{"formula": "electron-impact fragmentation of H2NCH2CH2NH2 gas into a rearranged NH2CH2CH2NH⁺ cation and the atomic anion H⁻", "case": "parent molecule: ethylenediamine", "xc": "B2GP-PLYP-D3(BJ)//ωB97X-D3(BJ)", "remark": "not checked against measurements", "thermochemical threshold Eth(0 K) [eV]": 8.63}
{"formula": "reaction TaH2F3(g) + e⁻ → TaH2F2⁺(g) + F⁻(g) + e⁻", "xc": "ωB97M-V//ωB97X-D3(BJ)", "remark": "not checked against measurements", "thermochemical threshold Eth(0 K) [eV]": 10.46}
{"formula": "the gas-phase dissociative ionization e⁻ + SiMe(OMe)3 → SiMe(OMe)2 + OCH3⁺ (rearranged) + 2 e⁻", "xc": "ωB97M-V//ωB97X-D3(BJ)", "remark": "not checked against measurements", "thermochemical threshold Eth(0 K) [eV]": 12.45}
{"formula": "gas-phase ion-pair formation e⁻ + Se(SiMe3)Cl → Se(SiMe3)⁺ + Cl⁻ + e⁻", "xc": "CCSD(T)//ωB97X-D3(BJ)", "remark": "not checked against measurements", "thermochemical threshold Eth(0 K) [eV]": 7.54}
{"formula": "gas-phase dissociative ionization e⁻ + Nb(NMe2)3 → Nb(NMe2)2 + NMe2⁺ + 2 e⁻", "xc": "r2SCAN-D4//ωB97X-D3(BJ)", "remark": "not checked against measurements; a ground state's spin is unsure; the ion is taken intact, though it has a lower isomer", "thermochemical threshold Eth(0 K) [eV]": 11.78}
{"formula": "the gas-phase ion-pair formation e⁻ + AlH2(NHtBu) → AlH2⁻ + NHtBu⁺ (rearranged) + e⁻", "xc": "CCSD(T)//ωB97X-D3(BJ)", "remark": "not checked against measurements", "thermochemical threshold Eth(0 K) [eV]": 8.34}
{"formula": "loss of H⁻ from AsHI on gas-phase electron attachment to leave neutral AsI", "xc": "r2SCAN-D4//ωB97X-D3(BJ)", "remark": "not checked against measurements", "thermochemical threshold Eth(0 K) [eV]": 2.04}
{"formula": "electron-induced loss of a singly charged iodine cation from gas-phase SiHFClI leaving neutral SiHFCl and 2 free electrons", "xc": "r2SCAN-D4//ωB97X-D3(BJ)", "remark": "not checked against measurements", "thermochemical threshold Eth(0 K) [eV]": 13.54}
{"formula": "fragmentation of an isolated AsH2(NH2) molecule into AsH2⁻ and NH2 upon electron attachment", "xc": "B2GP-PLYP-D3(BJ)//ωB97X-D3(BJ)", "remark": "not checked against measurements", "thermochemical threshold Eth(0 K) [eV]": 1.53}
{"formula": "electron-induced loss of a singly charged bromine cation from gas-phase CrBr3 leaving neutral CrBr2 and 2 free electrons", "xc": "CCSD(T)//ωB97X-D3(BJ)", "remark": "not checked against measurements; some of this molecule's thresholds have a large triples correction", "thermochemical threshold Eth(0 K) [eV]": 13.95}
{"formula": "dissociative electron ionisation of an isolated Zr(SH)2 molecule into Zr(SH)⁺, neutral SH and 2 outgoing electrons", "xc": "r2SCAN-D4//ωB97X-D3(BJ)", "remark": "not checked against measurements; a ground state's spin is unsure", "thermochemical threshold Eth(0 K) [eV]": 10.49}
{"formula": "gas-phase dissociative ionization e⁻ + RhCp(CO)(SMe2) → RhCp(CO)⁺ + Me2S + 2 e⁻", "xc": "ωB97M-V//ωB97X-D3(BJ)", "remark": "not checked against measurements", "thermochemical threshold Eth(0 K) [eV]": 8.40}
{"formula": "gas-phase dissociative electron attachment e⁻ + EtSH → CH2CH2SH + H⁻", "case": "parent molecule: ethanethiol", "xc": "ωB97M-V//ωB97X-D3(BJ)", "remark": "not checked against measurements", "thermochemical threshold Eth(0 K) [eV]": 3.50}
{"formula": "gas-phase dissociative ionization e⁻ + BCl3(NHMe2) → BCl2(NHMe2) + Cl⁺ + 2 e⁻", "xc": "CCSD(T)//ωB97X-D3(BJ)", "remark": "not checked against measurements", "thermochemical threshold Eth(0 K) [eV]": 17.87}
{"formula": "fragmentation of an isolated FeBr(CO)4 molecule into FeBr(CO)3⁻ and CO upon electron attachment", "xc": "PBE0-D3(BJ)//ωB97X-D3(BJ)", "remark": "not checked against measurements; the double hybrid and the other functionals disagree", "thermochemical threshold Eth(0 K) [eV]": -1.66}
{"formula": "gas-phase dissociative ionization e⁻ + AlMe(OH)2 → Al(OH)2⁺ + CH3 + 2 e⁻", "xc": "PBE0-D3(BJ)//ωB97X-D3(BJ)", "remark": "not checked against measurements; a structure keeps a stray imaginary mode", "thermochemical threshold Eth(0 K) [eV]": 10.83}
{"formula": "gas-phase dissociative electron attachment e⁻ + HfCl2(NEtMe) → HfCl(NEtMe)⁻ + Cl", "xc": "B2GP-PLYP-D3(BJ)//ωB97X-D3(BJ)", "remark": "not checked against measurements", "thermochemical threshold Eth(0 K) [eV]": 4.67}
{"formula": "gas-phase dissociative ionization e⁻ + AlMe2I → AlMeI + CH3⁺ + 2 e⁻", "xc": "CCSD(T)//ωB97X-D3(BJ)", "remark": "not checked against measurements", "thermochemical threshold Eth(0 K) [eV]": 13.29}
{"formula": "gas-phase EI fragmentation RhCl2Br + e⁻ → [RhClBr]⁺ + Cl + 2e⁻", "xc": "PBE0-D3(BJ)//ωB97X-D3(BJ)", "remark": "not checked against measurements; a ground state's spin is unsure", "thermochemical threshold Eth(0 K) [eV]": 11.89}
{"formula": "gas-phase dissociative ionization e⁻ + Zr(iPr)Cl3 → Zr(iPr)Cl2⁺ + Cl + 2 e⁻", "xc": "ωB97M-V//ωB97X-D3(BJ)", "remark": "not checked against measurements", "thermochemical threshold Eth(0 K) [eV]": 11.60}
{"formula": "the gas-phase ion-pair formation e⁻ + PhNO2 → Ph⁺ + NO2⁻ + e⁻", "case": "parent molecule: nitrobenzene", "xc": "ωB97M-V//ωB97X-D3(BJ)", "remark": "not checked against measurements", "thermochemical threshold Eth(0 K) [eV]": 8.98}
{"formula": "electron-induced loss of a singly charged iodine cation from gas-phase BeI2 leaving neutral BeI and 2 free electrons", "xc": "CCSD(T)//ωB97X-D3(BJ)", "remark": "not checked against measurements", "thermochemical threshold Eth(0 K) [eV]": 14.22}
{"formula": "gas-phase dissociative electron attachment e⁻ + ZrCpBr → ZrCp⁻ + Br", "xc": "PBE0-D3(BJ)//ωB97X-D3(BJ)", "remark": "not checked against measurements", "thermochemical threshold Eth(0 K) [eV]": 4.25}
{"formula": "the gas-phase dissociative ionization e⁻ + Si(CH2tBu)F3 → SiF3 + CH2tBu⁺ (rearranged) + 2 e⁻", "xc": "B2GP-PLYP-D3(BJ)//ωB97X-D3(BJ)", "remark": "not checked against measurements", "thermochemical threshold Eth(0 K) [eV]": 10.61}